First-principles data

hexagonal La1 Pt4 Zn6 (P$\bar{6}$m2), substitutional gold impurity at the zinc site (11-fold site), sublattice concentration 1/18; DFT (LDA); density of electronic states g(E) within roughly 0.4 eV on either side of the Fermi level: 0.370 states/eV per atom
tetragonal Al6 Sc1 Ti1 (P4/mmm); r2SCAN+SOC; density of electronic states g(E) within roughly 0.4 eV on either side of the Fermi level: 0.390 states/eV per atom